DFT-PBE gives Ga₂AlN₂As in P3m1 a DOS within ~0.2 eV of EF of 0.154 states/eV per atom.
r2SCAN+rVV10 predicts that Al3NbC4 in Cmmm has a DOS within ~0.2 eV of EF of 0.493 states/eV per atom.
DFT-PBE gives Li₄Mg₂PbSn in R3̄m a DOS within ~0.2 eV of EF of 0.230 states/eV per atom.
DFT-r2SCAN gives PbGe3 in P3m1 a DOS within ~0.2 eV of EF of 0.137 states/eV per atom.